Compound & Space group & Theory & Result \\
\hline
Pt$_2$Nb$_3$Ta$_3$ & Pmm2 & LDA & ΔE$_f$ -0.44 eV atom⁻¹ \\
C$_8$H$_{18}$P$_2$O$_4$ & C2/m & rVV10 & average volume per atom 9.9 Å^3/atom \\